DFT results

## orthorhombic Fe-Co-Ni compound Fe3CoNi2 [#65]
DFT-r2SCAN results
resistivity–mean free path product along the worst axis: 10.3 ×10⁻¹⁶ Ω m²
current spin polarisation P: 77 %

## orthorhombic Ce-Mg-Sn compound CeMgSn [#62]
DFT-r2SCAN results
resistivity–mean free path product along the worst axis: 98.0 ×10⁻¹⁶ Ω m²
current spin polarisation P: 28 %

## orthorhombic palladium ditelluride [#62]
r2SCAN+rVV10 results
resistivity–mean free path product along the worst axis: 24.3 ×10⁻¹⁶ Ω m²

## tetragonal Sr2NiAl4Ge2 (strontium nickel aluminum germanide) [#139]
DFT-r2SCAN results
resistivity–mean free path product along the worst axis: 142 ×10⁻¹⁶ Ω m²